Simulation summary

Compound & Symmetry & System & Method & Remark & Result \\
\hline
gas-phase conversion of TiBr4 to Ti(SiH3)Br3 via silylation by SiH4 with release of HBr & - & - & PW6B95-D3(BJ)//ωB97X-D3(BJ) & not checked against measurements & ΔrH(298 K) 157.1 kJ mol⁻¹ \\
Al2O3 on the In-terminated InAs(001) surface & - & In atom (bonded to 1 H at 1.70 Å, 1 O at 2.13 Å and 2 As at 2.60 to 2.61 Å; 0.8 Å into the InAs from the interface) in a stack & HSE06 hybrid DFT & one small model of the interface & ground-state IAO charge of In 0.56 e \\
SiO2-on-Si3N4 structure & - & N atom (bonded to 3 Si at 1.71 to 1.79 Å; 3.1 Å from the defect's centre; 3.9 Å into the amorphous Si3N4 from the interface) at an N vacancy (charge +1; 5.8 Å into the amorphous Si3N4 from the interface) in a stack & HSE06 ΔSCF & atoms' shifts narrowly missed their lab check; one small model of the interface; atoms move off their sites; not converged with the cell's size & N 1s CLS vs. the same atom with the defect absent -0.07 eV \\
amorphous-phase Ga2O3 & - & Ga atom (bonded to 4 O; to 5 O without the defect; 3.80 Å from the defect) at an O vacancy (charge +2; the missing O was bonded to 3 Ga; nearest metals Ga at 2.1 Å, Ga at 2.4 Å, Ga at 3.0 Å, Ga at 3.2 Å and Ga at 3.5 Å) & r2SCAN meta-GGA & such values missed their lab check; a learned potential made the glass; the structure isn't a minimum in HSE06; includes a lasting rearrangement of the glass & gallium-71 quadrupolar coupling C_Q 24.3 MHz; EFG tensor asymmetry 0.53 \\
aqueous conversion of [Cu(C5H7NO4)(H2O)]⁻ (distorted T-shaped, singlet, ligand bound by 1 amine N and 1 carboxyl O) to [Cu(C5H7NO4)(H2O)3]⁻ (tetrahedral, singlet, ligand bound by 1 amine N) & - & balanced by liquid water; ligand, in any protonation state: L-glutamate & LC-ωPBE-D3(BJ)/SMD//B3LYP-D4 with no outer waters & not checked against measurements & standard Gibbs free energy change at 25 °C 30.8 kJ mol⁻¹ \\
a 4-atom Al cluster on α-cristobalite SiO2(101) with 4.9 F per nm² & - & unreacted with the surface & HSE06+D3(BJ)//r2SCAN+rVV10 & the same calculation in r2SCAN+rVV10 missed its lab check; rests on an intact structure that is metastable against reacting with the surface & energy of the heaped or upright form less the flat-lying form 0.06 eV \\
O vacancy near the interface of orthorhombic Hf0.5Zr0.5O2(100) on amorphous Al2O3 & - & 0.0 Å into the amorphous Al2O3 from interface 1, total charge 0, reaction: among the atoms of the O vacancy + H2, a step that breaks Al-H and Al-H and forms Zr-H and Hf-H & r2SCAN meta-GGA & one path at one site in one model; the products have a lower arrangement; not checked against measurements & energy of the final state with respect to the neutral site plus free H2 -1.13 eV \\
gaseous Zn(OtBu)2 & - & name: bis(tert-butoxo)zinc & B2GP-PLYP-D3(BJ)//ωB97X-D3(BJ) & not checked against measurements & vertical ionization potential 9.44 eV; AIE 9.00 eV; EA_adiab 0.39 eV; anion vertical electron detachment energy (VEDE) 1.67 eV \\
Co(tmeda)Cl2* + AlH(CH3)2* → Co(tmeda)Cl* + AlH(CH3)2Cl* on the Al/Co-terminated CoAl(110) surface & - & tmeda: tetramethylethylenediamine & harmonic transition-state theory on RPBE//rev-vdW-DF2 & only an estimate, as no saddle converged; further bonds break past the saddle & log10 of the reverse rate constant in s⁻¹ at 300 °C, per site at unit coverages 3.2 \\
H-passivated Si(100)-2×1 with each dimer atom bonded to one H & - & reaction Hacac → C5H8O2* (in which the surface's Si-Si bond parts; Hacac = acetylacetone (enol)), 1.18 nm² cell, gas at 10 Pa & transition-state theory on HSE06-D3(BJ)//r2SCAN+rVV10 & r2SCAN+rVV10 missed its lab check on sticking probabilities; the product can fall back, so it assumes a further step that takes 1 s; with estimated vibrations & log10 of the site-normalized net reaction rate in s⁻¹ at 150 °C, with competing channels neglected -14.4; log10 of the site-normalized net reaction rate in s⁻¹ at 250 °C, with competing channels neglected -11.8; log10 of the site-normalized net reaction rate in s⁻¹ at 350 °C, with competing channels neglected -10.0; log10 of the site-normalized net reaction rate in s⁻¹ at 450 °C, with competing channels neglected -9.2 \\
m-HfO2 & - & H at an interstitial site complexed with substitutional Sr on the Hf site (H_i–Sr_Hf), net spin 1 μB at charge +2 and 0 μB at charge +1, in a metastable form at charge +1 & HISS & the host itself traps this carrier about as well; this method missed its lab check & (+/2+) thermodynamic transition level above the valence band edge 0.88 eV; (+/2+) thermodynamic transition level below the conduction band edge 5.70 eV \\
surface dissociation step Al(C2H5)3F* + * → Al(C2H5)3* + F* on Al/Ir-terminated IrAl(110) & - & - & r2SCAN+rVV10//rev-vdW-DF2 & this method puts whole depositions too far uphill; a bond is so stretched that an adsorbate may be little more than its pieces & ΔEr (each adsorbed species calculated separately) 0.93 eV \\
electron-impact dissociative attachment of CrCl4 gas forming CrCl3 and Cl⁻ & - & - & PBE0-D3(BJ)//ωB97X-D3(BJ) & not checked against measurements & thermodynamic threshold (T = 0 K) -1.11 eV \\
Rh2Si & #62 & - & r2SCAN meta-GGA & not checked against measurements & ballistic-limit conductance per cross-sectional area, current crossing the (111) plane 0.516 ×10¹⁵ S/m²; direction-averaged specific Sharvin conductance 0.537 ×10¹⁵ S/m² \\
amorphous-phase InGaZnO4 & - & In atom (with a share of the trapped electrons; neighbours O at 2.01, 2.17 and 2.22 Å; nearest metal In at 2.81 Å; 2.04 Å from the defect) at an O vacancy (charge 0; the missing O was bonded to 3 In and 1 Zn; nearest metals In at 1.5 Å, In at 2.0 Å, In at 2.4 Å, Zn at 2.5 Å and Zn at 3.1 Å) & LAK ΔSCF on r2SCAN geometries & not checked against measurements; a learned potential made the glass & In 3d core-level binding energy shift relative to the In average in the defect-free film -0.53 eV \\
gaseous SiH(OH)3 & - & name: trihydroxysilane & binary-encounter-Bethe (BEB) theory on Hartree-Fock orbitals with an ωB97M-V threshold & not checked against measurements; its ionization threshold is unsure & Maxwellian electron-impact ionization rate coefficient at Te = 2 eV 5.6e-17 m³/s; Maxwellian electron-impact ionization rate coefficient at Te = 3 eV 6.8e-16 m³/s; Maxwellian electron-impact ionization rate coefficient at Te = 5 eV 6.2e-15 m³/s; Maxwellian electron-impact ionization rate coefficient at Te = 10 eV 4.1e-14 m³/s \\